Simulation summary

When rhombohedral AlLaS3 (space group R-3c, #167) is calculated with DFT-r2SCAN, the density is 4.253 g/cm^3, the mean nearest-neighbour (NN) spacing is 2.489 Å, the unit cell dimension a is 6.754 Å, the c is 15.54 Å and the mean bond length between the S site and its 2 nearest neighbours is 2.403 Å. We ran r2SCAN+D3(BJ) on monoclinic As6S2Te7 (space group C2/m, #12) and found that its density is 5.846 g/cm^3, its mean nearest-neighbour (NN) spacing is 2.647 Å, its unit cell dimension a is 19.94 Å, its cell parameter along the b axis is 3.965 Å, its c is 13.21 Å and its cell angle beta (conventional cell) is 130.1 deg. We ran DFT-r2SCAN on In4B3P7 (space group Imm2) and found that its density is 4.497 g/cm^3, its mean nearest-neighbour (NN) spacing is 2.171 Å, its unit cell dimension a is 3.665 Å, its cell parameter along the b axis is 25.67 Å, its c is 5.562 Å and its mean bond length between the In site and its 4 nearest neighbours is 2.514 Å. When orthorhombic Se2Sr (space group Pnnm, #58) is calculated with DFT-HSE06, the density is 4.041 g/cm^3, the mean nearest-neighbour (NN) spacing is 2.622 Å, the unit cell dimension a is 5.680 Å, the cell parameter along the b axis is 7.429 Å, the c is 4.782 Å and the mean bond length between the Sr site and its 6 nearest neighbours is 3.138 Å. When hexagonal IrSr3 (space group P6322, #182) is calculated with DFT-r2SCAN, the density is 4.650 g/cm^3, the mean nearest-neighbour (NN) spacing is 2.967 Å, the unit cell dimension a is 7.294 Å, the c is 7.053 Å and the mean bond length between the Ir site and its 6 nearest neighbours is 2.967 Å. We ran DFT-r2SCAN on orthorhombic BeCdHg3Se5 (space group Imm2, #44) and found that its density is 6.967 g/cm^3, its mean nearest-neighbour (NN) spacing is 2.559 Å, its unit cell dimension a is 4.161 Å, its cell parameter along the b axis is 4.161 Å, its c is 30.78 Å and its mean bond length between the Be site and its 4 nearest neighbours is 2.345 Å. We ran DFT-r2SCAN on orthorhombic Co3ScZr2 (space group Immm, #71) and found that its density is 7.164 g/cm^3, its mean nearest-neighbour (NN) spacing is 2.609 Å, its unit cell dimension a is 3.136 Å, its cell parameter along the b axis is 4.173 Å, its c is 14.32 Å and its d_avg (Co site to first-shell neighbours) is 2.809 Å. When post-aragonite calcium carbonate (space group Pmmn, #59) is calculated with DFT-HSE06, the density is 3.073 g/cm^3, the mean nearest-neighbour (NN) spacing is 1.515 Å, the unit cell dimension a is 4.923 Å, the cell parameter along the b axis is 5.103 Å, the c is 4.306 Å and the mean bond length between the Ca site and its 16 nearest neighbours is 2.811 Å. In the lab, CaCO3 (calcite, R-3c) shows a density of 2.71 g/cm³ (at STP). When trigonal PtTe4Ti (space group P-3m1, #164) is calculated with r2SCAN+D3(BJ), the density is 7.876 g/cm^3, the mean nearest-neighbour (NN) spacing is 2.732 Å, the unit cell dimension a is 3.938 Å, the c is 23.65 Å and the mean bond length between the Te site and its 3 nearest neighbours is 2.733 Å. We ran DFT-r2SCAN on V3MoC4 (space group Imma) and found that its density is 6.620 g/cm^3, its mean nearest-neighbour (NN) spacing is 2.066 Å, its unit cell dimension a is 4.210 Å, its cell parameter along the b axis is 4.212 Å and its c is 16.80 Å. We ran DFT-HSE06 on NaCa4Ta3O12 (space group Im-3m) and found that its density is 5.894 g/cm^3, its mean nearest-neighbour (NN) spacing is 2.123 Å, its unit cell dimension a is 8.027 Å and its mean bond length between the Ca site and its 12 nearest neighbours is 2.840 Å. When tetragonal Ag2Cr (space group I4/mmm, #139) is calculated with DFT-PBEsol, the density is 9.107 g/cm^3, the mean nearest-neighbour (NN) spacing is 2.772 Å, the unit cell dimension a is 3.366 Å, the c is 8.616 Å and the mean bond length between the Ag site and its 10 nearest neighbours is 2.800 Å.